r2SCAN+rVV10 predicts that P213 OsSi(100) on I4/mmm Na2HgO2(001) has a W_sep of 1.73 J/m2, a shortest interfacial contact distance of 1.65 angstrom and a dipole potential step across the interface of 1.31 eV.

r2SCAN+rVV10 predicts that trigonal AlPO4(0001)/trigonal SnS2(0001) has a W_sep of 0.35 J/m2, a shortest interfacial contact distance of 2.53 angstrom and a dipole potential step across the interface of 0.98 eV.

r2SCAN+rVV10 gives cubic GaN(110)/tetragonal InGaP2(112) [zincblende (110)] a W_sep of 1.49 J/m2, a shortest interfacial contact distance of 1.78 angstrom and a dipole potential step across the interface of -0.40 eV.

r2SCAN+rVV10 predicts that Fm-3m YSb(100) on P42/mnm ZnF2(100) (remark: this method failed a lab check: work of separation) has a W_sep of 1.03 J/m2.

r2SCAN with HSE06 band edges gives crystalline AgCd on amorphous HfSiO4 (remark: a learned potential made the glass; doubtful) a p-type SBH of 4.325 eV.

HSE06 + spin-orbit coupling predicts that the interface of AlAs1−xPx (x = 0.125) with GaAs1−xPx (x = 0.1875), coherently strained to (001)-oriented GaAs has a CBM of GaAs0.8125P0.1875 relative to AlAs0.875P0.125 of 0.061 eV, a VBM of AlAs0.875P0.125 relative to GaAs0.8125P0.1875 of -0.575 eV, a computed energy gap of AlAs0.875P0.125 of 1.974 eV and a computed energy gap of GaAs0.8125P0.1875 of 1.459 eV.

r2SCAN+rVV10 gives Ga(010) on OsO2(110) (rutile structure) an interfacial spacing d of 1.36 angstrom.

r2SCAN+rVV10 with dielectric-dependent hybrid r2SCAN band edges predicts that tetragonal ZnSiAs2(100) on a tetragonal Ga2AsP(001) [zincblende (100)] substrate, fit 4 (remark: not checked against measurements) has a VBM of ZnSiAs2 relative to Ga2AsP of 0.07 eV and a CBM of ZnSiAs2 relative to Ga2AsP of 0.00 eV.

r2SCAN+rVV10 predicts that cubic VTc(100)/hexagonal LaZn5(11-21) has a W_sep of 3.74 J/m2, a shortest interfacial contact distance of 2.57 angstrom and a contact potential difference of 0.26 eV.

r2SCAN+rVV10 with HSE06 band edges gives a HfSe2/SnS van der Waals heterostructure (remark: this method failed a lab check: barrier for holes) a VBM of SnS relative to HfSe2 of 0.612 eV.

r2SCAN meta-GGA gives Zr3Ga2 in contact with c-BN(110) an interfacial energy σ of 2.71 J/m2.

r2SCAN with HSE06 band edges gives ErGa2 in contact with AlN(0001) (remark: this method failed its lab check; 4f levels left out) an n-type SBH of 2.35 eV and a p-type SBH of 3.26 eV.